First-principles data

hydroxylated (0001) slab of wurtzite ZnO (bridging OH: 5.6 nm⁻²), C atom (bonded to 3 F and C; one of 2 alike) of intact adsorbed hexafluoroacetylacetone (enol), at a coverage of 0.92/nm²
functional: r2SCAN+rVV10
remark: the slab has an unscreened polarization field; a bond of the surface opens
shortest bond length C-F: 1.34 Å
longest bond length C-F: 1.35 Å
bond length C-C: 1.55 Å
height above the adsorbate-free surface's top heavy atom: 2.3 Å